## baddeleyite-type HfO₂, tantalum at the hafnium position (Ta(Hf)), ground-state structure at each charge state q
HSE results
remark: the supercell may bias an open shell's anisotropy; not checked against measurements
strain derivative of the formation energy in charge state 0 under tensile biaxial strain in the (001) plane: 45 meV/%
strain derivative of the defect formation energy under uniaxial tension along [100], charge state 0: 8 meV/%